Simulation summary

Ge2Sb2SeSTe3 (space group Cm)
functional: DFT-PBEsol
remark: doubtful: the cell and its end members may not have kept one structure
alloy formation enthalpy from the Cm parent compounds Ge2Sb2Se2Te3 and Ge2Sb2S2Te3: -0.176 meV/atom